BaSO4 [Cmcm] / r2SCAN shifted to the HSE06 gap / refractive index n along [100] at λ = 589 nm: 1.59 / refractive index at 589 nm for light polarized along b: 1.62 / index of refraction along c at a wavelength of 589 nm: 1.59 [expt.: BaSO4 (Pnma): refractive index 1.64 (pigment); BaSO4 (barite, Pnma): refractive index 1.636]
K5Zr2F13 [C2/m] / r2SCAN shifted to the HSE06 gap / refractive index at 589 nm nearly normal to the ab plane: 1.43 / refractive index at 589 nm for light polarized at 6° to a: 1.44 / refractive index at 589 nm for light polarized along b: 1.45